Computed values

V3MoO6 (R3), start: r²SCAN+U by G₀W₀@r2SCAN+U => band gap by G0W0 from r2SCAN+U 1.17 eV, least direct gap within one spin by G0W0 from r2SCAN+U 1.21 eV, splitting of the conduction edge between the spins by G0W0 from r2SCAN+U 0.00 eV, splitting of the valence edge between the spins by G0W0 from r2SCAN+U 0.00 eV